compound, symmetry, system, functional, remark, result
cubic Ru, Fm-3m, "under uniaxial tension along [100], all other stress components relaxed", RPBE, -, true tensile stress (at 1% tensile strain) 3.03 GPa; true tensile stress (at 2.5% tensile strain) 7.42 GPa; true tensile stress (at 5% tensile strain) 14.9 GPa
a-In–Ga–Zn–O with cation ratio In:Ga:Zn = 1:1:4, -, "Zn atom (with a share of the trapped electrons; neighbours O at 1.96, 2.00 and 2.08 Å; nearest metal Zn at 2.58 Å; 5.12 Å from the defect) at interstitial H (charge -1; as a hydroxyl; nearest metals Zn at 2.5 Å, In at 2.5 Å, Zn at 2.6 Å, Zn at 2.6 Å and In at 2.7 Å)", HSE06 ΔSCF on r2SCAN geometries, "not checked against measurements; a learned potential made the glass; it may ionize in a larger cell; metals trap two of the electrons, and in HSE06 such forms are almost never as stable as charge +1; includes a lasting rearrangement of the glass; without the cell's charged background, about 0.2 eV higher per unit of positive charge", core-level Zn 2p binding-energy shift (relative to its element's mean in the defect-free film) -0.37 eV